formula  system  functional  remark  log10 of the uptake rate on Ru(0001) over that on AlN (150 °C)  log10 of the uptake rate on Ru(0001) over that on AlN (250 °C)  log10 of the uptake rate on Ru(0001) over that on AlN (350 °C)
clean Ru(0001) slab relative to AlN(0001) with NH₃ on one quarter of the topmost Al atoms and NH₂ on all the others  initial uptake of bis(acetylacetonato)dicarbonylruthenium with no inhibitor, P_prec = 10 Pa  transition-state theory on r²SCAN+rVV10 (no better than guessing on published processes)  this method missed its lab check on sticking probabilities; first steps on ideal surfaces, not a film's selectivity; this approach missed its lab check on selectivity; uptake on AlN may be too high; uptake on Ru(0001) may be too high  13.3  11.4  10.4